First-principles data

Compound  Space group  Functional  Reflectance (450 nm) [%]  Reflectance (550 nm) [%]  Reflectance (633 nm) [%]  Reflectance (650 nm) [%]
Zr2IrGa  P2_1/m  r2SCAN  47  50  53  53